Computed values

| formula | case | method | remark | result |
|---|---|---|---|---|
| shorted FeCAP made of (001)-oriented Pca21 Hf$_{0.5}$Zr$_{0.5}$O$_2$ and W(110) electrodes | 8 cation planes thick, ordered alloy, at +1% biaxial strain, bcc W strained to fit the film, abrupt single-domain model, polarization counted from cubic fluorite | r2SCAN+rVV10 | this method missed its lab check; includes any change in the interface's bonding | change in the interfacial barrier E$_C$ − E$_F$ on ferroelectric switching (P away from minus toward the electrode) -0.53 eV; eff. screening length -0.041 Å |
| C at an interstitial site near the interface between (11-20)-oriented 4H-SiC and its SiO$_2$ overlayer | 2.5 Å into the amorphous SiO2 from interface 2, bonded to 2 O + 1 Si at charge +2, bonded to 2 O + 1 Si at charge -2 | r²SCAN | one site in one model; includes a wider rearrangement of the stack; its rebonding leaves an atom further out short of a bond; the defect moves or rebonds away from this site; the same calculation in HSE06 missed its lab check | effective correlation energy U (negative for negative-U behavior), charge state 0 1.66 eV |
| [Pd(C$_2$H$_3$N$_3$)$_2$(H$_2$O)$_2$]²⁺(aq) | square planar, singlet, ligand bound by 2 ring N, protonated at ring N ×2; ligand, in any protonation state: 1,2,4-triazole | ωB97M-V/SMD//B3LYP-D4 with 12 explicit outer waters | - | total IAO charge on the outer water molecules 0.49 e |
| hydroxylated (-111) face of monoclinic-phase ZrO$_2$ bearing 4.5 bridging OH groups per square nanometer | C atom (bonded to 3 H and N; C-N 1.45 Å) of intact adsorbed Zr(NMe2)4, coverage 0.75 per nm² | r2SCAN ΔSCF on r2SCAN+rVV10 geometries | not checked against measurements; a bond of the surface opens | C 1s BE shift relative to the average over 8 C atoms with 3 H and one N neighbor in free Zr(NMe2)4 molecules -0.34 eV; initial-state part of the C 1s shift (relative to C bonded to 3 H and N in gaseous Zr(NMe2)4, a mean over 8 such atoms) 0.72 eV; screening part of the C 1s XPS binding-energy shift relative to C bonded to 3 H and one N in gas-phase TDMAZ, averaged over 8 such atoms -1.06 eV |
| gaseous Al(vinyl)Cl | name: chloro(vinyl)aluminium | binary-encounter-Bethe (BEB) theory on G0W0 levels//ωB97X-D3(BJ) | this method missed its lab check | peak electron-impact total ionization cross section (TICS) 12.1 Å² |
| reaction Rh(CH2CHCH)* → Rh* + CH2CHCH* on Al/Rh-terminated RhAl(110) precovered with 11.9 Al per nm² | 1.01 nm² cell | r2SCAN+rVV10//rev-vdW-DF2 | the same calculation in rev-vdW-DF2 missed its lab check on clean surfaces' barriers; the saddle has no imaginary mode on a rigid slab; the surface itself rearranges | intrinsic activation energy of the surface step, from the adsorbed reactant 0.57 eV; reverse activation barrier from the separately adsorbed products 1.19 eV |
| fluorinated wurtzite ZnO(10-10), with 11.9 F per nm² | I atom (in H2ISi; bonded to Si) of reacted SiH2I2 (split into FH2ISi (with F from the slab, with no bond to the surface) and I (on Zn)), coverage 0.75 per nm² | PBEsol ΔSCF on r2SCAN+rVV10 geometries | its lab check passed, but had no case like this; the surface is metastable, as it has a lower form; other products may be lower | I 3d5/2 BE (vs. E$_{vac}$ of the adsorbate-free surface, one-point calibration to experiment) 626.27 eV |
| α-cristobalite SiO2(101) with 4.9 single silanols per nm² | band of the O-H stretch of weakly hydrogen-bonded OH bonded to Si (the lower in wavenumber of 2 such; one mode per cell) at the reacting site before the step O-SiMe3* + AlMe3 → O-AlMe2* + SiMe4 (earlier: SiMe3(NMe2) binds at O-H and loses NMe2 as HNMe2), 1.6 nm² cell | rev-vdW-DF2 | - | average length of the bonds undergoing the stretching vibration 0.981 Å |
| reaction Ni(CH2CHCH2)(Cp)* + H* → Ni(CH2CHCH2)* + CpH* on Ni/Si-terminated NiSi(010) (axes b < a < c) | - | optB88-vdW//rev-vdW-DF2 | the same calculation in rev-vdW-DF2 missed its lab check; the saddle is only one stage's, and another may be higher; DFT didn't follow the whole path | E$_{TS}$ − E$_{IS}$, with the reactants adsorbed separately as the initial state 0.90 eV |
| MgO | substitutional gallium impurity at the magnesium site adjacent to an oxygen vacancy, in its lowest form at each charge | r²SCAN | not checked against measurements | (+/0) defect level above the top of the valence band 4.69 eV; pressure coefficient of the (+1/0) charge transition level with respect to the valence band edge 34 meV/GPa; pressure dependence of the (+1/0) level depth below E$_C$, d(E$_C$ − E$_T$)/dP 27 meV/GPa |
| gas-phase oxidative addition of Si$_2$H$_6$ at Ir(hfac)(CO)$_2$ to form Ir(SiH$_3$)$_2$(hfac)(CO)$_2$ | hfac: hexafluoroacetylacetonate | PBE0-D3(BJ)//ωB97X-D3(BJ) | the same calculation in ωB97M-V missed its lab check on transition metals' reaction enthalpies | 298 K reaction enthalpy -67.7 kJ/mol |
| Rh adatom on Zr(0001) | - | RPBE | the same calculation in r2SCAN+rVV10 missed its lab check on barriers; the adatom is metastable, as it's lower once it enters or rearranges the surface; the program warned about an electronic state; the slab's magnetism may be an artefact | activation energy for adatom hopping along the easiest direction 0.351 eV |